DFT results

According to r²SCAN, rhombohedral Cr2S3 (R-3) has a valence-band hole effective mass within the ab plane of 1.2 m0 and a c-axis hole effective mass of 1.1 m0.
According to r²SCAN, LiGd₂OsO₆ (No. 14) has a hole effective mass at 14° from the c axis of 4.8 m0, a b-axis hole mass mh,b of 18 m0 and a mh* (14° from a*) of 29 m0.
According to r2SCAN+U, Ca4Al3CrSiBO14 (P1) has a hole effective mass mh* at 2° from [100] of 5.0 m0.
At the r2SCAN+rVV10 level, LiCu2TaSe4 (P-42m) shows a valence-band hole effective mass within the ab plane of 0.54 m0.
At the r²SCAN level, ErYO2(CN2) (P3m1) shows a valence-band hole effective mass within the ab plane of 2.8 m0 and a c-axis hole effective mass of 3.6 m0.
At the r2SCAN+rVV10 level, Tl₂TbDySe₄ (No. 10) shows an effective mass of holes along c* of 0.16 m0, a b-axis hole mass mh,b of 0.44 m0 and a hole effective mass along the a axis of 0.44 m0.
According to r2SCAN+rVV10, Cs2Er2PuS6 (C2/m) has a b-axis hole mass mh,b of 1.4 m0 and a hole effective mass along the a axis of 1.6 m0.
At the r2SCAN+rVV10 level, C26H24CuF2N4O8 (P-1) shows a mh* (12° from b) of 35 m0.
At the r2SCAN+rVV10 level, Rb₂PbZn₂S₄ (No. 12) shows a b-axis hole mass mh,b of 0.66 m0, a hole effective mass at 17° from the c axis of 1.2 m0 and a mh* (17° from a*) of 4.4 m0.
At the r2SCAN+rVV10 level, C₃H₅N₃O₈ (No. 36) shows a c-axis hole effective mass of 4.4 m0.
According to r2SCAN+rVV10, KTl₃U₂S₆ (No. 12) has a b-axis hole mass mh,b of 0.96 m0 and a c-axis hole effective mass of 38 m0.
According to r²SCAN, CePmO₂Te (No. 107) has a valence-band hole effective mass within the ab plane of 25 m0 and a c-axis hole effective mass of 18 m0.
According to r²SCAN, Cs₂TlTaO₄ (No. 44) has a b-axis hole mass mh,b of 1.4 m0, a hole effective mass along the a axis of 2.2 m0 and a c-axis hole effective mass of 3.5 m0.
According to r²SCAN, SrAc2H4S2 (I4/mmm) has a valence-band hole effective mass within the ab plane of 1.4 m0 and a c-axis hole effective mass of 0.24 m0.
At the r2SCAN+U level, Li₃Ni₂Co₂O₈ (No. 2) shows a mh* at 18° from [11̄1̄] of 0.79 m0, a mh* at 18° from [111̄] of 2.1 m0 and a mh* at 19° from [11̄1] of 2.6 m0.
At the r2SCAN+rVV10 level, InSiTe3 (P-31m) shows a valence-band hole effective mass within the ab plane of 0.36 m0 and a c-axis hole effective mass of 0.97 m0.
At the r²SCAN level, Fr₂SnO₃ (No. 63) shows a b-axis hole mass mh,b of 4.5 m0, a c-axis hole effective mass of 5.5 m0 and a hole effective mass along the a axis of 16 m0.
At the r2SCAN+rVV10 level, LiOsCl₆ (No. 12) shows a mh* at 8° from [101̄] of 0.92 m0 and a mh* at 8° from [101] of 1.2 m0.
According to r2SCAN+rVV10, C₁₂H₃₀O₂₄Sm₂ (No. 2) has a hole effective mass mh* at 10° from [100] of 6.0 m0 and a mh* (11° from b) of 29 m0.
According to r2SCAN+U+rVV10, YAgMnCl₆ (No. 163) has a valence-band hole effective mass within the ab plane of 2.7 m0 and a c-axis hole effective mass of 2.8 m0.
According to r2SCAN+rVV10, C₈H₂₄FeN₂Se₁₀Sn₄ (No. 82) has a valence-band hole effective mass within the ab plane of 2.0 m0 and a c-axis hole effective mass of 12 m0.
According to r2SCAN+U+rVV10, NH₄FeCl₃ (No. 1) has a hole effective mass along the a axis of 2.7 m0 and an effective hole mass mh parallel to [011̄] of 40 m0.
At the r2SCAN+rVV10 level, NiC₈H₁₂S₄ (No. 2) shows a mh* at 4° from [011̄] of 0.40 m0, a mh* at 8° from [011] of 1.1 m0 and a mh* (9° from a*) of 2.8 m0.
At the r²SCAN level, Cs2HgF6 (P63mc) shows a valence-band hole effective mass within the ab plane of 23 m0.
According to r2SCAN+U+rVV10, TiVCl₆ (No. 162) has a valence-band hole effective mass within the ab plane of 30 m0 and a c-axis hole effective mass of 43 m0.
At the r²SCAN level, EuMg₂OsH₈ (No. 164) shows a valence-band hole effective mass within the ab plane of 1.7 m0 and a c-axis hole effective mass of 46 m0.
According to r²SCAN, Sm₂TbYN₄ (No. 10) has a b-axis hole mass mh,b of 0.47 m0, a mh* (18° from a*) of 0.49 m0 and a hole effective mass at 18° from the c axis of 0.51 m0.
At the r²SCAN level, perovskite CaTcO₃ shows a b-axis hole mass mh,b of 3.1 m0, a hole effective mass along the a axis of 4.1 m0 and a c-axis hole effective mass of 4.6 m0.
According to r2SCAN+rVV10, W₂MoS₆ (No. 156) has a valence-band hole effective mass within the ab plane of 0.73 m0 and a c-axis hole effective mass of 1.7 m0.
According to r²SCAN, Rb₄CdSi₂O₇ (No. 2) has a mh* at 4° from [011] of 4.6 m0 and a mh* (20° from a*) of 15 m0.
At the r2SCAN+rVV10 level, Cs₃KTl₂Br₆ (No. 12) shows a mh* at 13° from [101̄] of 2.1 m0, a b-axis hole mass mh,b of 4.5 m0 and a mh* at 13° from [101] of 8.3 m0.
At the r²SCAN level, Ba₂OsN₄ (No. 11) shows a b-axis hole mass mh,b of 6.5 m0, a mh* (14° from a*) of 19 m0 and a hole effective mass at 14° from the c axis of 22 m0.